DFT-HSE06 gives a Gd_Mo center in 2H-MoTe2 (remark: the carriers may be the host's own; not checked against measurements) a ZPL of the conduction-band-to-defect transition (initial charge state 0) of 0.82 eV, a d_FC (electron capture, initial charge state 0) of 0.08 eV, a vertical emission energy for radiative electron capture by the 0 state of 0.74 eV and a full width at half maximum of the emission band at room temperature for electron capture at charge 0 of 0.15 eV. r²SCAN+rVV10 with HSE06 band edges gives a Ni_Ge center in triclinic ordered GeSe0.25S0.75 (space group No. 2) (ordered alloy, Wyckoff position 2i, coordinated by 3 S at an average distance of 2.44 Å) (remark: this method missed its lab check on levels) a ZPL of the conduction-band-to-defect transition (initial charge state 0) of 1.05 eV, a d_FC (electron capture, initial charge state 0) of 0.27 eV, an average phonon energy for electron capture in charge state 0 of 23 meV, a Huang–Rhys factor (lower bound) for electron capture in the 0 charge state of 12.1, a classical nonradiative multiphonon (NMP) barrier for electron capture in charge state 0 of 0.54 eV and a full width at half maximum of the emission band at room temperature for electron capture at charge 0 of 0.29 eV. DD-RSH-CAM predicts that Ir on Zn's site in MgZnO2 (space group Pmc21) (an ordered alloy) has a ZPL of the conduction-band-to-defect transition (initial charge state +2) of 2.98 eV, a d_FC (electron capture, initial charge state +2) of 1.35 eV, an average phonon energy for electron capture in charge state +2 of 83 meV, a Huang–Rhys factor (lower bound) for electron capture in the +2 charge state of 16.3, a classical nonradiative multiphonon (NMP) barrier for electron capture in charge state +2 of 0.49 eV and a vertical emission energy for radiative electron capture by the +2 state of 1.63 eV. DFT-HSE06 gives interstitial P in Al2SbAs (space group P-4m2) (an ordered alloy) (remark: a lower state may be missing; this method missed its lab check on levels) a zero-phonon line for hole capture in charge state -1 of 0.74 eV, a Franck–Condon shift for hole capture at charge -1 of 0.30 eV, an average phonon energy for hole capture in charge state -1 of 24 meV, a lower-bound Huang-Rhys factor for capture of a hole by the defect with charge -1 of 12.5, a classical hole capture barrier (q = -1) of 0.16 eV and a luminescence band maximum for radiative capture of a hole by the defect with charge -1 of 0.44 eV. r²SCAN with HSE06 band edges gives a Pb_Si center in zircon (ZrSiO4) (remark: a charge may not be stable) a zero-phonon line for hole capture in charge state -1 of 3.97 eV, a Franck–Condon shift for hole capture at charge -1 of 1.23 eV, an average phonon energy for hole capture in charge state -1 of 63 meV, a lower-bound Huang-Rhys factor for capture of a hole by the defect with charge -1 of 19.6, a classical hole capture barrier (q = -1) of 1.53 eV and an emission FWHM at room temperature for hole capture in charge state -1 of 0.71 eV. DFT-HSE06 predicts that a Ba_Ga center in alpha-Ga2O3 (remark: not checked against measurements) has a ZPL of the conduction-band-to-defect transition (initial charge state 0) of 3.26 eV, a d_FC (electron capture, initial charge state 0) of 1.22 eV, an average phonon energy for electron capture in charge state 0 of 73 meV, a Huang–Rhys factor (lower bound) for electron capture in the 0 charge state of 16.7, a classical nonradiative multiphonon (NMP) barrier for electron capture in charge state 0 of 0.85 eV and a vertical emission energy for radiative electron capture by the 0 state of 2.04 eV. DD-RSH-CAM gives a C_i center in wurtzite BeO (remark: a lower state may be missing; this method missed its lab check on levels) a ZPL of the conduction-band-to-defect transition (initial charge state +1) of 6.22 eV, a d_FC (electron capture, initial charge state +1) of 1.55 eV, an average phonon energy for electron capture in charge state +1 of 157 meV, a Huang–Rhys factor (lower bound) for electron capture in the +1 charge state of 9.9, a classical nonradiative multiphonon (NMP) barrier for electron capture in charge state +1 of 3.53 eV and a vertical emission energy for radiative electron capture by the +1 state of 4.68 eV. DFT-HSE06 predicts that interstitial Mn in HfSiO4 (space group I41/amd) (remark: a lower state may be missing; this method missed its lab check on levels) has a zero-phonon line for hole capture in charge state +1 of 4.37 eV, a Franck–Condon shift for hole capture at charge +1 of 1.01 eV, an average phonon energy for hole capture in charge state +1 of 71 meV, a lower-bound Huang-Rhys factor for capture of a hole by the defect with charge +1 of 14.3, a classical hole capture barrier (q = +1) of 2.79 eV and a luminescence band maximum for radiative capture of a hole by the defect with charge +1 of 3.36 eV. r²SCAN with HSE06 band edges predicts that a Ti_Al center in cubic ordered Ga0.75Al0.25P (space group No. 215) (ordered phase of the alloy) (remark: this method missed its lab check on levels) has a ZPL of the conduction-band-to-defect transition (initial charge state +1) of 1.30 eV, a d_FC (electron capture, initial charge state +1) of 0.13 eV, an average phonon energy for electron capture in charge state +1 of 38 meV, a Huang–Rhys factor (lower bound) for electron capture in the +1 charge state of 3.5, a classical nonradiative multiphonon (NMP) barrier for electron capture in charge state +1 of 2.53 eV and a full width at half maximum of the emission band at room temperature for electron capture at charge +1 of 0.21 eV. DD-RSH-CAM gives Ag on Al's site in GaAl3P4 (space group P-43m) (an ordered alloy) a ZPL of the conduction-band-to-defect transition (initial charge state -1) of 1.18 eV, a d_FC (electron capture, initial charge state -1) of 0.19 eV, an average phonon energy for electron capture in charge state -1 of 34 meV, a Huang–Rhys factor (lower bound) for electron capture in the -1 charge state of 5.5, a classical nonradiative multiphonon (NMP) barrier for electron capture in charge state -1 of 1.32 eV and a vertical emission energy for radiative electron capture by the -1 state of 0.99 eV. DFT-HSE06 predicts that interstitial Au in Al4Sb3As (space group P-43m) (an ordered alloy) (remark: a lower state may be missing; a charge may not be stable; this method missed its lab check on levels) has a zero-phonon line for hole capture in charge state 0 of 1.07 eV, a Franck–Condon shift for hole capture at charge 0 of 0.20 eV, an average phonon energy for hole capture in charge state 0 of 17 meV, a classical hole capture barrier (q = 0) of 0.97 eV, a luminescence band maximum for radiative capture of a hole by the defect with charge 0 of 0.87 eV and an emission FWHM at room temperature for hole capture in charge state 0 of 0.24 eV. DD-RSH-CAM predicts that Pd on Ti's site in anatase TiO2 (space group I41/amd) has a zero-phonon line for hole capture in charge state -1 of 2.65 eV, a Franck–Condon shift for hole capture at charge -1 of 1.06 eV, an average phonon energy for hole capture in charge state -1 of 84 meV, a lower-bound Huang-Rhys factor for capture of a hole by the defect with charge -1 of 12.7, a classical hole capture barrier (q = -1) of 0.60 eV and a luminescence band maximum for radiative capture of a hole by the defect with charge -1 of 1.59 eV. r²SCAN with HSE06 band edges + a polaron self-interaction correction predicts that a Ca_Hf center in ordered Hf0.5Zr0.5O2 (space group No. 65) has a ZPL of the conduction-band-to-defect transition (initial charge state -1) of 4.45 eV, a d_FC (electron capture, initial charge state -1) of 1.36 eV, an average phonon energy for electron capture in charge state -1 of 51 meV, a Huang–Rhys factor (lower bound) for electron capture in the -1 charge state of 26.9, a classical nonradiative multiphonon (NMP) barrier for electron capture in charge state -1 of 1.75 eV and a full width at half maximum of the emission band at room temperature for electron capture at charge -1 of 0.71 eV. DFT-HSE06 predicts that a Ru_Mg center in cubic ordered Mg0.125Zn0.875Se (space group No. 216) (ordered phase of the alloy) has a zero-phonon line for hole capture in charge state -1 of 1.95 eV, a Franck–Condon shift for hole capture at charge -1 of 0.17 eV, a luminescence band maximum for radiative capture of a hole by the defect with charge -1 of 1.78 eV and an emission FWHM at room temperature for hole capture in charge state -1 of 0.22 eV. DD-RSH-CAM predicts that a Ta_In center in tetragonal ordered In0.5Al0.5P (space group No. 115) has a zero-phonon line for hole capture in charge state 0 of 1.21 eV, a Franck–Condon shift for hole capture at charge 0 of 0.15 eV, an average phonon energy for hole capture in charge state 0 of 37 meV, a lower-bound Huang-Rhys factor for capture of a hole by the defect with charge 0 of 3.9, a classical hole capture barrier (q = 0) of 1.97 eV and a luminescence band maximum for radiative capture of a hole by the defect with charge 0 of 1.07 eV. DD-RSH-CAM gives interstitial Ta in rhombohedral BaTiO3 (space group R3m) (remark: a lower state may be missing; an unsure finite-size correction; the guest may have taken a host atom's site; this method missed its lab check on levels) a ZPL of the conduction-band-to-defect transition (initial charge state +5) of 3.18 eV, a d_FC (electron capture, initial charge state +5) of 1.66 eV, an average phonon energy for electron capture in charge state +5 of 50 meV, a classical nonradiative multiphonon (NMP) barrier for electron capture in charge state +5 of 0.35 eV, a vertical emission energy for radiative electron capture by the +5 state of 1.52 eV and a full width at half maximum of the emission band at room temperature for electron capture at charge +5 of 0.78 eV. DD-RSH-CAM gives an iron dopant on a dysprosium site in Dy2O3 (space group Ia-3, cubic) (on the 8a site with 6 O neighbours at a mean 2.28 Å) (remark: this method missed its lab check on levels) a zero-phonon line for hole capture in charge state -1 of 4.80 eV, a Franck–Condon shift for hole capture at charge -1 of 1.33 eV, an average phonon energy for hole capture in charge state -1 of 59 meV, a lower-bound Huang-Rhys factor for capture of a hole by the defect with charge -1 of 22.6, a classical hole capture barrier (q = -1) of 2.27 eV and a luminescence band maximum for radiative capture of a hole by the defect with charge -1 of 3.47 eV. DFT-HSE06 predicts that Ru on Pb's site in rock-salt PbSe (space group Fm-3m) (remark: this method missed its lab check on levels) has a zero-phonon line for hole capture in charge state 0 of 0.41 eV, a Franck–Condon shift for hole capture at charge 0 of 0.16 eV, a luminescence band maximum for radiative capture of a hole by the defect with charge 0 of 0.26 eV and an emission FWHM at room temperature for hole capture in charge state 0 of 0.21 eV. DD-RSH-CAM predicts that a B_O center in B-Nb2O5 (space group No. 15) (8f Wyckoff site, 2 Nb neighbours, mean distance 1.94 Å) (remark: a lower state may be missing; an unsure finite-size correction) has a zero-phonon line for hole capture in charge state +4 of 3.71 eV, a Franck–Condon shift for hole capture at charge +4 of 1.09 eV, an average phonon energy for hole capture in charge state +4 of 96 meV, a lower-bound Huang-Rhys factor for capture of a hole by the defect with charge +4 of 11.4, a classical hole capture barrier (q = +4) of 1.58 eV and a luminescence band maximum for radiative capture of a hole by the defect with charge +4 of 2.62 eV. DD-RSH-CAM gives a Bi_La center in rhombohedral perovskite LaAlO3 (remark: a less sure level; a charge may not be stable) a zero-phonon line for hole capture in charge state -1 of 5.68 eV, a Franck–Condon shift for hole capture at charge -1 of 1.18 eV, an average phonon energy for hole capture in charge state -1 of 61 meV, a classical hole capture barrier (q = -1) of 4.28 eV, a luminescence band maximum for radiative capture of a hole by the defect with charge -1 of 4.50 eV and an emission FWHM at room temperature for hole capture in charge state -1 of 0.69 eV. DD-RSH-CAM predicts that Pt on In's site in InAl3P4 (space group P-43m) (an ordered alloy) has a zero-phonon line for hole capture in charge state -1 of 1.40 eV, a Franck–Condon shift for hole capture at charge -1 of 0.29 eV, an average phonon energy for hole capture in charge state -1 of 34 meV, a lower-bound Huang-Rhys factor for capture of a hole by the defect with charge -1 of 8.6, a classical hole capture barrier (q = -1) of 1.06 eV and a luminescence band maximum for radiative capture of a hole by the defect with charge -1 of 1.11 eV. DD-RSH-CAM gives interstitial Mo in InAl3As4 (space group P-43m) (an ordered alloy) (remark: a lower state may be missing; this method missed its lab check on levels) a zero-phonon line for hole capture in charge state 0 of 1.16 eV, a Franck–Condon shift for hole capture at charge 0 of 0.17 eV, an average phonon energy for hole capture in charge state 0 of 34 meV, a lower-bound Huang-Rhys factor for capture of a hole by the defect with charge 0 of 4.9, a classical hole capture barrier (q = 0) of 1.45 eV and a luminescence band maximum for radiative capture of a hole by the defect with charge 0 of 0.99 eV. DFT-HSE06 gives a Co_i center in Aurivillius-phase SrBi2Ta2O9 (space group No. 36) (remark: a lower state may be missing; this method missed its lab check on levels) a ZPL of the conduction-band-to-defect transition (initial charge state +3) of 2.03 eV, a d_FC (electron capture, initial charge state +3) of 1.38 eV, an average phonon energy for electron capture in charge state +3 of 65 meV and a classical nonradiative multiphonon (NMP) barrier for electron capture in charge state +3 of 0.08 eV. r²SCAN with HSE06 band edges predicts that Ti on Ga's site in luzonite Ga3AlAs4 (space group P-43m) (an ordered alloy) (remark: this method missed its lab check on levels) has a ZPL of the conduction-band-to-defect transition (initial charge state +1) of 1.03 eV, a d_FC (electron capture, initial charge state +1) of 0.10 eV and a full width at half maximum of the emission band at room temperature for electron capture at charge +1 of 0.17 eV. r²SCAN+rVV10 with HSE06 band edges gives Ni on Mg's site in Mg3CdTe4 (space group P-43m) (an ordered alloy) (remark: this method missed its lab check on levels) a zero-phonon line for hole capture in charge state -1 of 1.84 eV, a Franck–Condon shift for hole capture at charge -1 of 0.20 eV, an average phonon energy for hole capture in charge state -1 of 22 meV, a lower-bound Huang-Rhys factor for capture of a hole by the defect with charge -1 of 9.1, a classical hole capture barrier (q = -1) of 3.36 eV and an emission FWHM at room temperature for hole capture in charge state -1 of 0.25 eV. r²SCAN+rVV10 with HSE06 band edges predicts that a Fe_i center in 3R-InSe (remark: a lower state may be missing) has a ZPL of the conduction-band-to-defect transition (initial charge state +2) of 0.76 eV, a d_FC (electron capture, initial charge state +2) of 0.09 eV and a full width at half maximum of the emission band at room temperature for electron capture at charge +2 of 0.16 eV. DFT-HSE06 predicts that an Ir_Y center in rhombohedral YOF has a ZPL of the conduction-band-to-defect transition (initial charge state 0) of 3.52 eV, a d_FC (electron capture, initial charge state 0) of 1.27 eV, an average phonon energy for electron capture in charge state 0 of 76 meV, a Huang–Rhys factor (lower bound) for electron capture in the 0 charge state of 16.6, a classical nonradiative multiphonon (NMP) barrier for electron capture in charge state 0 of 1.00 eV and a vertical emission energy for radiative electron capture by the 0 state of 2.25 eV. r²SCAN+rVV10 with HSE06 band edges predicts that Nb on Zn's site in MgZnSe2 (space group P-4m2) (an ordered alloy) has a ZPL of the conduction-band-to-defect transition (initial charge state +2) of 2.13 eV, a d_FC (electron capture, initial charge state +2) of 0.39 eV, an average phonon energy for electron capture in charge state +2 of 29 meV, a Huang–Rhys factor (lower bound) for electron capture in the +2 charge state of 13.3, a classical nonradiative multiphonon (NMP) barrier for electron capture in charge state +2 of 1.95 eV and a full width at half maximum of the emission band at room temperature for electron capture at charge +2 of 0.35 eV. DD-RSH-CAM predicts that Rh on C's site in Si2CN4 (space group Aea2) has a zero-phonon line for hole capture in charge state -1 of 4.22 eV, a Franck–Condon shift for hole capture at charge -1 of 1.55 eV, an average phonon energy for hole capture in charge state -1 of 70 meV, a lower-bound Huang-Rhys factor for capture of a hole by the defect with charge -1 of 22.1, a classical hole capture barrier (q = -1) of 1.16 eV and a luminescence band maximum for radiative capture of a hole by the defect with charge -1 of 2.68 eV. DFT-HSE06 predicts that a Sn_Se center in cubic ordered Mg0.25Zn0.75Se (space group No. 215) (ordered phase of the alloy) (remark: a charge may not be stable) has a ZPL of the conduction-band-to-defect transition (initial charge state +1) of 1.48 eV, a d_FC (electron capture, initial charge state +1) of 0.49 eV, an average phonon energy for electron capture in charge state +1 of 21 meV, a Huang–Rhys factor (lower bound) for electron capture in the +1 charge state of 23.4, a classical nonradiative multiphonon (NMP) barrier for electron capture in charge state +1 of 0.49 eV and a vertical emission energy for radiative electron capture by the +1 state of 0.99 eV. r²SCAN+rVV10 with HSE06 band edges predicts that a Zr_Sb center in stibnite Sb2S3 (space group No. 62) (substitutional on Wyckoff letter c (multiplicity 4), sulfur coordination number 5, mean neighbour distance 2.70 Å) (remark: a lower state may be missing; this method missed its lab check on levels) has a zero-phonon line for hole capture in charge state -1 of 1.27 eV. DD-RSH-CAM predicts that interstitial N in zinc-blende ZnS (space group F-43m) (remark: a lower state may be missing; this method missed its lab check on levels) has a ZPL of the conduction-band-to-defect transition (initial charge state +1) of 2.52 eV, a d_FC (electron capture, initial charge state +1) of 0.82 eV, an average phonon energy for electron capture in charge state +1 of 70 meV, a classical nonradiative multiphonon (NMP) barrier for electron capture in charge state +1 of 0.87 eV, a vertical emission energy for radiative electron capture by the +1 state of 1.69 eV and a full width at half maximum of the emission band at room temperature for electron capture at charge +1 of 0.60 eV.